DFT results

## ordered Hf0.6Zr0.4Se2 in P-3m1
PBE+D3(BJ) results
computed ε(lowest unoccupied) − ε(highest occupied): 0.142 eV

## cubic indium arsenide in F-43m, In-site Si, dopant: Si, 12.5%
DFT-PBE results
computed ε(lowest unoccupied) − ε(highest occupied): 0.000 eV

## ordered WS0.5Se1.5 in P3m1, Se-site Br (site 3 of 3), dopant: Br, 16.7%
rev-vdW-DF2 results
computed ε(lowest unoccupied) − ε(highest occupied): 0.000 eV

## ordered HgSe0.5Te0.5 in R3m
DFT-r2SCAN results
computed ε(lowest unoccupied) − ε(highest occupied): 0.000 eV

## Na2Sr2CS in P-6
DFT-PBEsol results
computed ε(lowest unoccupied) − ε(highest occupied): 0.000 eV
computed widest gap in the density of states around E_F: 0.284 eV

## SiGe in Cm, under -1% of biaxial strain in the (10-10) plane ({211} on the underlying cubic axes)
GFN1-xTB (tight binding) results
computed ε(lowest unoccupied) − ε(highest occupied): 0.000 eV

## spinel ZnCo2S4, neutral interstitial F atom, calculated in a cell of 28 atoms
DFT-PBEsol results
remark: doubtful: the moment doesn't fit the electron count, so bands are partly filled on this k-mesh
computed ε(lowest unoccupied) − ε(highest occupied): 0.000 eV

## InAl3N4 in Cm, neutral Al vacancy (site 2 of 3), 32-atom cell
PBE0 results
computed ε(lowest unoccupied) − ε(highest occupied): 1.506 eV
largest single-site spin moment (m_max): 0.535 Bohr magnetons

## Ga7FeSe8 in P3m1, near configuration
DFT-PBEsol results
computed ε(lowest unoccupied) − ε(highest occupied): 0.000 eV

## Al2NP in P3m1, neutral O interstitial, under -2% of biaxial strain in the (0001) plane (on the ordered crystal's own axes), 36-atom cell
DFT-PBE results
computed ε(lowest unoccupied) − ε(highest occupied): 0.000 eV

## zirconium diselenide in P21/c, Zr-site Ta, dopant: Ta, 12.5%
DFT-HSE06 results
computed ε(lowest unoccupied) − ε(highest occupied): 0.469 eV
M_tot per cell: 1 Bohr magnetons
largest single-site spin moment (m_max): 0.666 Bohr magnetons

## ordered Ge0.25Si0.75 in P-3m1, Ge-site Sn, substituted fraction x = 1/8
GFN1-xTB (tight binding) results
computed ε(lowest unoccupied) − ε(highest occupied): 0.188 eV

## α-zinc chloride, Zn-site Au, substituted fraction x = 1/10
PBE0@PBE results
computed ε(lowest unoccupied) − ε(highest occupied): 2.241 eV
M_tot per cell: 1 Bohr magnetons
largest single-site spin moment (m_max): 0.417 Bohr magnetons

## In3AlGa2P3As3 in P31m
DFT-PBE results
computed ε(lowest unoccupied) − ε(highest occupied): 0.049 eV

## paraguanajuatite (bismuth(III) selenide)
DFT (LDA) results
computed ε(lowest unoccupied) − ε(highest occupied): 0.020 eV

## Na14Mn2O9 in P-3
HSE03 results
computed ε(lowest unoccupied) − ε(highest occupied): 1.508 eV
largest single-site spin moment (m_max): 4.427 Bohr magnetons

## tausonite (STO), Ti-site Nb, substituted fraction x = 1/8
DFT-HSE06 results
computed ε(lowest unoccupied) − ε(highest occupied): 0.000 eV

## BaTiSi3O9 in P-6c2, neutral Ba self-interstitial, calculated in a cell of 28 atoms
DFT-PBEsol results
computed ε(lowest unoccupied) − ε(highest occupied): 0.000 eV

## GeSb2Se4 in R3m, Al substituting for Ge, 1 in 4
rev-vdW-DF2 results
computed ε(lowest unoccupied) − ε(highest occupied): 0.000 eV

## niobium nitride in I41md, N-site Ge, dopant: Ge, 10%
DFT (LDA) results
computed ε(lowest unoccupied) − ε(highest occupied): 0.000 eV

## In3Ga2AlAs6 in P3m1, As-site Sn (site 6 of 6), substituted fraction x = 1/18
optB88-vdW results
computed ε(lowest unoccupied) − ε(highest occupied): 0.000 eV

## ordered Ga0.25In0.75N in P-43m
DFT (LDA) results
computed ε(lowest unoccupied) − ε(highest occupied): 0.031 eV

## beta-gallium selenide, Se-site Bi, dopant: Bi, 6.25%
PBE+D3(BJ) results
computed ε(lowest unoccupied) − ε(highest occupied): 0.000 eV

## ordered Cd0.5Zn0.5O in P3m1
DFT-PBE results
computed ε(lowest unoccupied) − ε(highest occupied): 0.035 eV

## ordered Mg0.5Zn0.5O in Cm, Zn-site Ni (site 1 of 4), dopant: Ni, 12.5%
DFT-PBEsol results
remark: doubtful: two programs disagree under PBEsol
computed ε(lowest unoccupied) − ε(highest occupied): 0.196 eV

## B2NP in R3m, neutral B vacancy (next to 3 N and 1 P), 28-atom cell
DFT-PBEsol results
computed ε(lowest unoccupied) − ε(highest occupied): 0.000 eV

## W2Mo2S3Se5 in P3m1, Mo-site Sb (next to 6 Se), substituted fraction x = 1/6
PBE+D3(BJ) results
computed ε(lowest unoccupied) − ε(highest occupied): 0.000 eV

## GeSi13 in R3m, Si-site Ga (site 5 of 13), dopant: Ga, 7.69%
DFT-PBE results
computed ε(lowest unoccupied) − ε(highest occupied): 0.000 eV

## ordered GaTe0.25Se0.75 in P3m1
DFT (LDA) results
computed ε(lowest unoccupied) − ε(highest occupied): 0.106 eV

## ordered W0.5Mo0.5Te2 in P-6m2, Te-site Bi (next to 3 W), dopant: Bi, 25%
DFT (LDA) results
computed ε(lowest unoccupied) − ε(highest occupied): 0.000 eV

## TiSiN2O in Cc, neutral Si vacancy, calculated in a cell of 30 atoms
PBE0 results
computed ε(lowest unoccupied) − ε(highest occupied): 2.772 eV

## spinel magnesium cobaltite, neutral Co vacancy, calculated in a cell of 28 atoms
DFT-PBEsol results
computed ε(lowest unoccupied) − ε(highest occupied): 0.069 eV